Computed values

* orthorhombic La₂Rh₃Sn₅(011) (space group Ibam): r2SCAN+rVV10 surface energy 1.30 J/m2
* Nb48GaSi15 (space group P1), (100) surface: DFT-r2SCAN surface energy 2.51 J/m2
* V5SiC2 (space group Immm), (001) surface: DFT-r2SCAN surface energy 2.35 J/m2
* cubic Au₃HfTe₄(211) (space group P4̄3m): DFT-r2SCAN surface energy 0.41 J/m2